Computed values

HfTi₂Pt₄Sb₄ (C2)
functional: PBEsol+DMFT
computed bandgap energy: 0.76 eV